DFT results

Within optB88-vdW//rev-vdW-DF2, the cleavage of adsorbed IrO(hfac) into surface-bound IrO and hexafluoroacetylacetonate fragments on Ir(211) (hfac: hexafluoroacetylacetonate) (remark: this method puts whole depositions too far uphill) is found to have a reaction energy at infinite separation of the adsorbed species of -0.68 eV. the reaction SiFI* → SiF* + I* on Si-terminated TaSi2(10-12) was studied in rev-vdW-DF2 (remark: not checked against measurements; the surface itself rearranges), where its reaction energy at infinite separation of the adsorbed species equals -0.89 eV. Within rev-vdW-DF2, the reaction SiBr3CH3* → SiBr2CH3* + Br* on Si-terminated NbSi2(10-12) (remark: not checked against measurements) is found to have a reaction energy at infinite separation of the adsorbed species of -1.27 eV. Within rev-vdW-DF2//r2SCAN+rVV10, the reaction Si-H* + SiH4 → Si-SiH3* + H2 on Si(110), with one H on each top Si atom (1.25 nm² cell) (remark: not checked against measurements) is found to have an adsorbed-product state energy with respect to the isolated reactants of -0.16 eV, an energy of the separated products relative to the separated reactants of -0.11 eV and a byproduct desorption energy, E_des of 0.05 eV. The reaction O-[C5H13O2Si]* + Hf(NMe2)4 → O-Hf(NMe2)3* + [C5H13O2Si]NMe2 (Hf(NMe2)4 = tetrakis(dimethylamido)hafnium) at a full inhibitor layer of trimethoxy(propyl)silane (bound by Si(nPr)(OMe)3 + H* → SiC5H13O2* + CH4O; 1.6 per nm²) on amorphous Ta2O5 surface bearing 4.7 OH groups per nm² (cell footprint 1.27 nm²) was studied in ωB97M-V//r2SCAN+rVV10 (remark: not checked against measurements; one patch of a glass that a learned potential made; other bonds change too; the separated products may be too high; the slab has a lower form), where its energy of the separated products relative to the separated reactants equals 0.06 eV. the reaction CCHCHCHCC* + O* → CCCHCHCC* + OH* on Mo(111) was studied in r2SCAN+rVV10//rev-vdW-DF2 (remark: not checked against measurements), where its reaction energy at infinite separation of the adsorbed species equals 0.04 eV. Within r2SCAN on r2SCAN+rVV10 geometries, the reaction Si-N + HBr → Si-Br + H-N of one molecule with one Si-N bond in hydrogenated amorphous silicon carbonitride (SiCN:H) with 39% H (modelled as Si36N22C28H54) (lowest found in a search over such bonds) (remark: the same calculation in r2SCAN+rVV10 missed its lab check on reaction energies; the glass is a bond-switching model) is found to have a ΔE_rxn (vs. free molecule + empty glass, negative = favourable) of -1.38 eV. Within r2SCAN+rVV10, the reaction Si-C + NH3 → Si-NH2 + H-C of one molecule with one Si-C bond in hydrogenated amorphous silicon carbonitride (SiCN:H) with 21% H (modelled as Si46N32C26H28) (at one 1.9 Å bond picked as typical, with the attacked Si bonded to 2 N and 2 C, and the leaving C to 2 H and 2 Si at angles of 107°, 110° and 112° to the bond) (remark: this method missed its lab check on reaction energies; the glass is a bond-switching model; this glass's gap and easiest reactions may be those of defects) is found to have a ΔE_rxn (vs. free molecule + empty glass, negative = favourable) of 0.43 eV. Within optB88-vdW//rev-vdW-DF2, RuO_ads → Ru_ads + O_ads on the (10-11) surface of ruthenium (remark: this method puts whole depositions too far uphill) is found to have a reaction energy at infinite separation of the adsorbed species of -0.29 eV. Within RPBE//rev-vdW-DF2, the splitting of surface-bound CH3NCH into surface-bound CH3NC and one hydrogen adatom on the silicon/titanium-terminated (131) face of C54 TiSi2 (a-axis shortest, c-axis longest) (remark: not checked against measurements) is found to have a reaction energy at infinite separation of the adsorbed species of 0.41 eV. the reaction CH2CHCH* + O* → CHCHCH* + OH* on the Rh(211) surface was studied in rev-vdW-DF2 (remark: not checked against measurements), where its reaction energy at infinite separation of the adsorbed species equals -0.39 eV. Within rev-vdW-DF2, H atom transfer from adsorbed CH3CHCH to the Al-terminated Al3Ta(110) surface, leaving CH3CCH* (remark: not checked against measurements) is found to have a reaction energy at infinite separation of the adsorbed species of 0.61 eV.